{"compound": "P63/mmc Ho(10-10) on P-1 CaGe2O5(10-1), fit 3", "method": "r²SCAN+rVV10", "shortest interatomic distance across the interface [Å]": 2.08, "potential step due to the interface dipole [eV]": -1.71}
{"compound": "WSeTe on Mo0.5W0.5Se2", "method": "r²SCAN+rVV10 with HSE06 band edges", "conduction-band edge of the top layer above that of the bottom layer [eV]": 0.452}
{"compound": "RbErO2(0001)/trigonal La2O3(0001) interface", "method": "r²SCAN+rVV10 with HSE06 band edges", "remark": "4f levels left out", "valence-band edge of the film above that of the substrate [eV]": 3.78, "conduction-band edge of the film above that of the substrate [eV]": 3.60}
{"compound": "interface of GaAs1−xSbx (x = 0.4375) with InxAl1−xAs (x = 0.125) grown on GaAs0.5625Sb0.4375(110)", "method": "HSE06+SOC", "conduction-band edge of the second layer above that of the first layer [eV]": 0.332, "valence-band edge of the first layer above that of the second layer [eV]": 0.779, "theoretical band gap of the first layer [eV]": 0.747, "theoretical band gap of the second layer [eV]": 1.86}
{"compound": "film of cubic ZnS(110) on SrGeO3(100)", "method": "r²SCAN+rVV10", "ideal work of separation [J/m²]": 0.859, "shortest interatomic distance across the interface [Å]": 1.92, "potential step due to the interface dipole [eV]": 1.39}
{"compound": "Be2Sn2SbP3", "space_group": "C2", "method": "derived from HSE06 and from an estimate of the branch point (r²SCAN)", "shifted branch-point energy relative to the conduction band minimum [eV]": -0.967}
{"compound": "ZrGe2/CdTe(001) interface", "method": "r2SCAN", "interface energy E_int [J/m²]": 0.280}
{"compound": "film of ThN(111) on Tc(0001), fit 3", "method": "r²SCAN+rVV10", "ideal work of separation [J/m²]": 3.79, "shortest interatomic distance across the interface [Å]": 2.78, "work function difference (film minus the substrate) [eV]": -1.04}
{"compound": "2D heterostructure BN/SnSe", "method": "r²SCAN+rVV10 with HSE06 band edges", "conduction-band edge of the top layer above that of the bottom layer [eV]": 2.04}
{"compound": "interface between Mo(110) and Y2SiO5(001) (X2 oxyorthosilicate structure)", "method": "r²SCAN+rVV10", "metal–substrate distance [Å]": 2.31}
{"compound": "Si/Si0.8125Ge0.1875 on Ge(001)", "method": "HSE06+SOC", "conduction-band edge of the second layer above that of the first layer [eV]": 0.142, "valence-band edge of the first layer above that of the second layer [eV]": -0.0969, "theoretical band gap of the first layer [eV]": 0.469, "theoretical band gap of the second layer [eV]": 0.513}
{"compound": "I4/mmm In(101) on P63/mcm Zr5Al3C(10-10)", "method": "r²SCAN+rVV10", "ideal work of separation [J/m²]": 2.16, "shortest interatomic distance across the interface [Å]": 2.80, "work function difference (film minus the substrate) [eV]": -0.712}
{"compound": "film of KCl(100) on tetragonal GeO2(100)", "method": "r²SCAN+rVV10", "ideal work of separation [J/m²]": 0.341, "shortest interatomic distance across the interface [Å]": 2.69, "potential step due to the interface dipole [eV]": -0.632}
{"compound": "film of Au(100) on In4Se3(010)", "method": "r²SCAN+rVV10", "shortest interatomic distance across the interface [Å]": 2.58, "potential step due to the interface dipole [eV]": 0.649}
{"compound": "AuZn(110) deposited on GaSb(110)", "method": "r²SCAN+rVV10 with HSE06 band edges", "remark": "this method failed a lab check: a barrier's change between two metals on one substrate", "n-type SBH [eV]": 0.406, "p-type SBH [eV]": 0.208}
{"compound": "Nb4AlC3(0001) deposited on Bi2OS2(001)", "method": "r²SCAN+rVV10 with HSE06 band edges", "remark": "this method failed a lab check: a barrier's change between two metals on one substrate", "p-type SBH [eV]": 1.29}
{"compound": "film of t-HfO2(001) on Si(100)", "method": "r²SCAN+rVV10", "ideal work of separation [J/m²]": 1.22, "shortest interatomic distance across the interface [Å]": 1.73, "potential step due to the interface dipole [eV]": -0.574}
{"compound": "film of ScGe(010) on TiSi2(111) (Fddd)", "method": "r²SCAN+rVV10", "ideal work of separation [J/m²]": 1.84, "shortest interatomic distance across the interface [Å]": 2.42, "work function difference (film minus the substrate) [eV]": -1.70}
{"compound": "film of NiMnSb(100) on CdTe(100)", "method": "r²SCAN+rVV10", "remark": "this method failed a lab check: work of separation", "ideal work of separation [J/m²]": 1.62}
{"compound": "Mg2PN3(100)/trigonal SiO2(10-10) interface", "method": "r²SCAN+rVV10 with HSE06 band edges", "valence-band edge of the film above that of the substrate [eV]": 3.88, "conduction-band edge of the film above that of the substrate [eV]": 1.17}
{"compound": "film of CuAlS2(110) on cubic HfO2(110)", "method": "r²SCAN+rVV10", "ideal work of separation [J/m²]": 1.84, "shortest interatomic distance across the interface [Å]": 1.81, "potential step due to the interface dipole [eV]": 3.00}
{"compound": "a-SiO2/(In,Lu)O_x/a-HfO2 (In:Lu = 75:25 in the interlayer)", "method": "r2SCAN", "remark": "a learned potential made the glass", "Vth change [V]": -0.205, "added thickness [Å]": 2.39, "excess energy per cation over the crystalline oxide [eV]": 0.345}
{"compound": "film of PtCoO2(01-12) on LaVO4(011)", "method": "r²SCAN+rVV10", "remark": "this method failed a lab check: work of separation", "ideal work of separation [J/m²]": 0.764}
{"compound": "film of LiPd(0001) on GaPO4(10-10), fit 3", "method": "r²SCAN+rVV10", "shortest interatomic distance across the interface [Å]": 1.83, "potential step due to the interface dipole [eV]": -0.361}